| Crystal | Space group | Case | Functional | Result |
|---|---|---|---|---|
| monoclinic FeNi3P2 | #15 | - | DFT-LDA | density of states N(E) averaged over approximately EF ± 0.4 eV 0.471 states/eV per atom |
| Fe7Co | Fmmm | (110) surface, 9.9 Å film | EAM (force field) | γ_surf 1.35 J m-2 |